DFT results

crystal  case  theory  remark  result
indium vacancy near the interface between Al2O3 and As-terminated In0.5Ga0.5As(001)  interface 2 (lower, As-terminated In0.5Ga0.5As (001) vs Al2O3), 2.3 Å into In0.5Ga0.5As, site with 4 As bonds  HSE06  one site in one model; one charge is only metastable; the defect moves or rebonds away from this site; includes a wider rearrangement of the stack; this method missed its lab check  +1/-2 trap level above the In0.5Ga0.5As valence band edge 0.72 eV; E_CBM(In0.5Ga0.5As) − ε(+1/-2) -0.20 eV; +1/-2 trap level above the valence band edge of amorphous Al2O3 4.30 eV; trap level (+1/-2) below EC of a-Al2O3 1.14 eV
Ga vacancy near the pseudomorphic In0.5Ga0.5As/InP(001) interface  interface 1, 8.1 Å into In0.5Ga0.5As, 4×As coordination  TASK  one site in one model; the defect moves or rebonds away from this site; not converged with the cell's size; the same calculation in HSE06 missed its lab check  +1/-3 trap level above the In0.5Ga0.5As valence band edge 0.43 eV